Calculated properties

[G0W0@r2SCAN] Li2HgGeO4 (I-42m), start: r²SCAN: smallest vertical quasi-particle gap at the G₀W₀ level with an r²SCAN reference = 3.71 eV, energy difference between the lowest direct and fundamental quasiparticle gaps (G₀W₀, r²SCAN starting point) = 0.50 eV
[G0W0@r2SCAN] In2SnTe (I-42d), start: r²SCAN: smallest vertical quasi-particle gap at the G₀W₀ level with an r²SCAN reference = 0.45 eV, energy difference between the lowest direct and fundamental quasiparticle gaps (G₀W₀, r²SCAN starting point) = 0.00 eV
[G0W0@r2SCAN] BiSbSeBr (R-3m), start: r²SCAN: smallest vertical quasi-particle gap at the G₀W₀ level with an r²SCAN reference = 0.75 eV, energy difference between the lowest direct and fundamental quasiparticle gaps (G₀W₀, r²SCAN starting point) = 0.09 eV
[G0W0@r2SCAN] ZnAlAsS (Pca21), start: r²SCAN: smallest vertical quasi-particle gap at the G₀W₀ level with an r²SCAN reference = 3.34 eV, energy difference between the lowest direct and fundamental quasiparticle gaps (G₀W₀, r²SCAN starting point) = 0.00 eV
[G0W0@r2SCAN] Na2ZnBr4 (Pnma), start: r²SCAN: smallest vertical quasi-particle gap at the G₀W₀ level with an r²SCAN reference = 6.66 eV, energy difference between the lowest direct and fundamental quasiparticle gaps (G₀W₀, r²SCAN starting point) = 0.00 eV
[G0W0@r2SCAN] MgHgGe2P4 (I-4), start: r²SCAN: smallest vertical quasi-particle gap at the G₀W₀ level with an r²SCAN reference = 1.81 eV, energy difference between the lowest direct and fundamental quasiparticle gaps (G₀W₀, r²SCAN starting point) = 0.00 eV
[G0W0@r2SCAN] Ba2PrInTe5 (Cmc21), start: r²SCAN (remark: 4f levels left out): smallest vertical quasi-particle gap at the G₀W₀ level with an r²SCAN reference = 1.68 eV, energy difference between the lowest direct and fundamental quasiparticle gaps (G₀W₀, r²SCAN starting point) = 0.00 eV
[G0W0@r2SCAN] In2GeTe (I-42d), start: r²SCAN: smallest vertical quasi-particle gap at the G₀W₀ level with an r²SCAN reference = 0.44 eV, energy difference between the lowest direct and fundamental quasiparticle gaps (G₀W₀, r²SCAN starting point) = 0.00 eV